According to PBEsol, the (100) surface of orthorhombic BiSbSe₃ in Pnma (5.8 Å film) has a γ_surf of 0.1 J/m^2. According to LDA, the (0001) surface of D019 WIr3 in P63/mmc (11.0 Å film) (remark: doubtful: it includes the strain energy of another functional's geometry) has a γ_surf of 3.1 J/m^2. According to r²SCAN, the (11-20) surface of trigonal ordered InP₀.₅Sb₀.₅ in P3m1 (8.9 Å film) (remark: doubtful: it includes the strain energy of another functional's geometry) has a γ_surf of 0.4 J/m^2. At the PBEsol level, the (101) surface of tetragonal Fe₂BaP₂ in I4/mmm (14.5 Å film) (remark: doubtful) shows a γ_surf of 1.6 J/m^2. At the PBE level, the (010) surface of orthorhombic MoWGe₂Si₂ in Amm2 (7.0 Å film) shows a γ_surf of 1.9 J/m^2. Measurements on SiO2 (phase not stated) find a mean surface energy of 0.2577 J/m² (powder, filler surface in air, sum of dispersion and polar components, gravimetric wetting measurement). According to TPSS, the (001) surface of low cristobalite (silica) (8.9 Å film) (remark: doubtful: it includes the strain energy of another functional's geometry) has a γ_surf of 2.1 J/m^2. At the PET-OMAD-S (machine-learned potential) level, the (110) surface of Ti2ZnSn in Pmmm (9.5 Å film) shows a γ_surf of 1.3 J/m^2. According to r²SCAN+rVV10, the (010) surface of orthorhombic Nb₂CN in Pmmn (6.6 Å film) (remark: doubtful: it includes the strain energy of another functional's geometry) has a γ_surf of 1.8 J/m^2. According to PBEsol, the (0001) surface of hexagonal praseodymium (Pr) in P6₃/mmc (5.6 Å film) has a γ_surf of 1.0 J/m^2. According to PBE, the (11-20) surface of rhombohedral ZnPd in R-3m (8.5 Å film) (remark: doubtful: it includes the strain energy of another functional's geometry) has a γ_surf of 1.1 J/m^2. At the PBE level, the (111) surface of L12-ordered PtFe₃ (6.4 Å film) (remark: doubtful: it includes the strain energy of another functional's geometry) shows a γ_surf of 2.0 J/m^2. According to r²SCAN, the (001) surface of alpha-Sr2VO4 in I4/mmm (12.6 Å film) (remark: doubtful: it includes the strain energy of another functional's geometry) has a γ_surf of 0.7 J/m^2.